We ran r2SCAN on the (110) face of WHfN₂ in P4/mmm, #123 and found that its workfunction is 2.8 eV. When Li2O in Fm-3m is calculated with derived from r2SCAN and from AFQMC on cohesion (with the RPA's size correction), the E_coh/V (AFQMC) is 0.5053 eV/Å³.